DFT results

| Crystal | Space group | System | Method | Remark | VBM depth below vacuum [eV] | experiment |
|---|---|---|---|---|---|---|
| CdSO4 (cadmium sulfate) | Cmcm, No. 63 | (110) surface plane, outermost layer a half layer of Cd, subsurface O, from the bulk band edges | DFT-r2SCAN | - | 7.14 | - |
| AgCuGa<sub>2</sub>O<sub>4</sub>(10-11) slab | P-6m2, #187 | terminated by a half layer of Ga over O, from the bulk band edges | DFT-HSE06 | - | 4.85 | - |
| 4H-zinc(II) sulfide(10-10) slab | - | terminated by ZnS over Zn<sub>2</sub>S<sub>2</sub>, from the bulk band edges | DFT-HSE06 | - | 6.81 | ZnS (phase not stated): ionisation energy 7.5 eV (photothreshold) |
| yttrium oxysulfate (Y<sub>2</sub>O<sub>2</sub>(SO<sub>4</sub>)) | C2/c, #15 | (310) surface plane, terminated by O over 4 O, from the bulk band edges | DFT-HSE06 | - | 8.10 | - |
| Ba<sub>8</sub>AgBi<sub>5</sub>(110) slab | I-4, #82 | terminated by a half layer of Ag over Ba, from the bulk band edges | r2SCAN+rVV10 | - | 3.41 | - |
| ordered Mg<sub>0.5</sub>Hg<sub>0.5</sub>O(11-20) slab | R-3m, #166 | terminated by MgHgO<sub>2</sub> over MgHgO<sub>2</sub>, from the bulk band edges | DFT-r2SCAN | - | 5.80 | - |
| MgTi11O20 | Cm | (010) surface, ending in 2 O over Ti2O2, Ti2O2, 2 O and MgTiO2, from the bulk band edges | r2SCAN+U | - | 4.51 | - |
| SbAsO4 | P21/m | (001) surface, ending in Sb over 2 O, from the bulk band edges | DFT-HSE06 | - | 6.97 | - |
| simmonsite (Na<sub>2</sub>LiAlF<sub>6</sub>) | - | (001) surface plane, terminated by F over 2 Na, from the bulk band edges | DFT-r2SCAN | - | 8.01 | - |
| rhombohedral holmium oxyfluoride(0001) slab | - | terminated by F over Ho, from the bulk band edges | DFT-r2SCAN | 4f levels left out | 6.86 | - |
| YScO<sub>2</sub>S(100) slab | P4mm, #99 | terminated by a half layer of ScOS over YO, from the bulk band edges | DFT-HSE06 | - | 6.16 | - |
| Ag<sub>2</sub>GaBSe<sub>4</sub>(102) slab | I-4, #82 | terminated by Se over Ag<sub>2</sub>GaBSe, from the bulk band edges | DFT-HSE06 | - | 6.03 | - |